Computed values

MnRhCuSn (F-43m); r2SCAN meta-GGA; d_NN(Mn–Cu) 2.70 Å; d_NN(Mn–Rh) 2.70 Å; d_NN(Rh–Sn) 2.70 Å
MgRhCu2 (P4/mmm); r2SCAN meta-GGA; C11 168 GPa; C12 131 GPa; C13 120 GPa; C33 187 GPa; C44 90.5 GPa; C66 81.1 GPa